rock salt zirconium nitride, H_N defect | DFT-r2SCAN (remark: not checked against measurements) | relaxation volume ΔV_rel 0.0 Å^3 | dE_f/dε for biaxial strain in the (001) plane, tension positive 0 meV/% | strain derivative of the defect formation energy under uniaxial tension along [100] 0 meV/%
m-hafnia, Tiᵢ defect, charge +3, spin 1/2, about C1 symmetry, nucleus: Hf with 7 O at 2.00 to 2.29 Å, 3.17 Å from the atom with the most spin | r2SCAN on HSE06 geometries | net unpaired spin inside the atomic Voronoi polyhedron 0.007 electrons
a-InGaZnO₄ (cooling rate 3 K/ps), O atom (neighbours Ga at 1.84 Å (which has 4 O), Ga at 1.87 Å (4 O), Zn at 1.97 Å (4 O)), melt-quench model no. 4, without defects | LAK ΔSCF on r2SCAN geometries (remark: not checked against measurements; a learned potential made the glass) | O 1s chemical shift in binding energy, referenced to the average of all O sites in the defect-free film 0.61 eV
alpha-quartz SiO2 [P3221], F on O's site, charge +1, C1 symmetry | HSE06 at r2SCAN's lattice | ⟨d(F–Si)⟩ over 2 Si neighbors of the defect F 1.749 Å
Cu(111) without adsorbates, one impact of a neutral 25 eV Ar atom, at normal incidence, aiming point 0.1 Å from the highest Cu atom, line of incidence 0.10 Å from surface Cu and 1.36 Å from Cu at a depth of 2.1 Å, substrate at 0 K, when the force on the projectile peaks | r2SCAN+rVV10 on r2SCAN geometries (remark: not checked against measurements; one trajectory, not a mean) | potential energy U, with U = 0 for the slab at rest and the projectile infinitely far away 15.86 eV
M-phase (P21/c) ZrO₂ (1̄11) film with 6 layers of metal ions and vacuum on both sides, H₂O uptake: 2 per 44 Å² per face | r2SCAN+rVV10 (remark: not checked against measurements) | mean bond distance from surface O to its 3 nearest-neighbor cations 2.14 Å | average q_Bader of surface O bound to 3 cations -1.32 e | mean bond distance from surface O to its 4 nearest-neighbor cations 2.19 Å | average q_Bader of surface O bound to 4 cations -1.36 e | average bond length d_avg between surface OH and its 1 coordinating cation 2.10 Å | average net charge from Bader analysis of surface OH coordinated to 1 metal center -0.69 e
H diffusion into the Si-terminated (112) surface of tetragonal MoSi₂, from the most stable adsorbed state of H to its most stable absorbed state at depth ≤ 2.15 Å, at 1.2 atoms/nm² | rev-vdW-DF2 (remark: not checked against measurements) | overall electronic energy barrier (w/o ZPVE) 1.69 eV | ZPE correction to the activation energy -0.04 eV | preexponential factor A at 300 °C 8.3e+12 s⁻¹
transformation of surface-bound Ti(NH₃)Cl₄ into surface-bound Ti(HCl)(NH₂)Cl₃ on the nitrogen/titanium-terminated (100) face of TiN | rev-vdW-DF2 | N-H bond length in the transition state (breaking bond) 1.56 Å | TS Cl···H distance (bond formation) 1.42 Å | modulus of the imaginary harmonic frequency of the transition structure on a rigid slab 218 cm-1 | total net Bader charge of the adsorbed species in the TS geometry -0.83 e | zero-point energy correction to the forward activation energy -0.16 eV
amorphous In-Zn oxide (In:Zn = 1:2), In atom (bonded to 6 O at 2.09 to 2.52 Å), defect-free, quenched sample 1 | r2SCAN with semicore states (remark: such values missed their lab check, which had only other elements; a learned potential made the glass) | C_Q (e²qQ/h) of ¹¹⁵In 331 MHz
the gas-phase reaction Ta(NMe2)4 → Ta(NMe2)3 + NMe2 | PBE0-D3(BJ) (remark: not checked against measurements) | BDE_298 344.6 kJ mol⁻¹ | molar reaction entropy Δ_rS_m at 298 K and 1 bar 180 J/(mol K)
Ru(0001), with a quarter layer of O in hcp hollows (2×2), C atom (bonded to 2 H, and to 3 Ru of the surface) of intact adsorbed CH2, coverage 0.99 per nm² | PBEsol ΔSCF on r2SCAN+rVV10 geometries (remark: not checked against measurements) | C 1s binding energy shift relative to C bonded to 4 H in gas-phase CH₄, with the work function of the adsorbate-free surface added -1.83 eV
the gas-phase reaction InMe2(OMe) → InHMe2 + HCHO | PBE0-D3(BJ) | modulus of the imaginary harmonic frequency of the transition structure 288 cm-1 | breaking C-H bond length in the transition state 1.914 Å | breaking In-O bond length in the transition state 2.403 Å | In···H separation in the TS structure for the nascent bond 1.837 Å